Computed values

Q: What does LAK on r²SCAN geometries give for a Ga atom (bonded to 4 O; 2.15 Å from the defect) at an O vacancy (charge +2; the missing O was bonded to 1 Ga and 2 Zn; nearest metals Zn at 1.9 Å, Ga at 2.1 Å, Zn at 2.6 Å, Zn at 2.8 Å and Zn at 3.3 Å) in amorphous form of InGaZnO₄ (remark: such values missed their lab check; a learned potential made the glass)?
A: The nuclear quadrupole coupling constant C_Q of ⁷¹Ga is 35.4 MHz.

Q: What does HSE06-D3(BJ)//r²SCAN+rVV10 give for the reaction O-H* + Hf(NO3)4 → O-Hf(NO3)3* + HNO3 on methylated amorphous SiO2 (a model of SiOCH), with 2.8 Si-CH3 and 1.4 OH per nm² (1.45 nm² cell) (remark: not checked against measurements; one patch of a glass that a learned potential made; other bonds change too; the product isn't quite the equation's; the slab may have a lower form)?
A: The ΔE_rxn (separated reactants → separated products) is -0.32 eV.

Task: estimate the PBEsol ΔSCF on r²SCAN+rVV10 geometries result for an F atom (in ClF, which has no bond to the surface; bonded to Cl; accepting an H bond from O) of reacted ClF3 (split into ClF (with no bond to the surface) and 2 × F (on Hf)) on OH-terminated amorphous HfO₂ (6.7 OH nm⁻²) (surface coverage 0.84 nm⁻²) (remark: not checked against measurements; one small patch, and a learned potential made the glass; other products may be lower; less sure, as electrons probably drifted into a level that the hole pulls down).
Answer: F 1s binding energy shift relative to the average over inequivalent F atoms bonded to Cl in gas-phase ClF₃ -3.57 eV

Q: What does optB88-vdW//rev-vdW-DF2 give for CCHC(C)O adsorbed on Mo(321) (remark: the same calculation in rev-vdW-DF2 missed its lab check)?
A: The ΔE_f (vs. CH₄(g), H₂O(g), H₂(g)) is 2.92 eV.

Q: What does PBEsol ΔSCF on r²SCAN+rVV10 geometries give for a W atom (in Cl4W; bonded to 4 Cl, and to 3 Ru of the surface) of the adsorbed product of the step WCl5 → WCl4* + Cl* on pristine Ru(0001) (surface coverage 0.99 nm⁻²) (remark: its lab check passed, but had no case like this; its calibration, in a metal, may not carry over; the product may have lower forms; less sure for a transition metal in a compound)?
A: The BE(W 4f7/2) relative to the Fermi edge with single-line experimental calibration is 32.15 eV.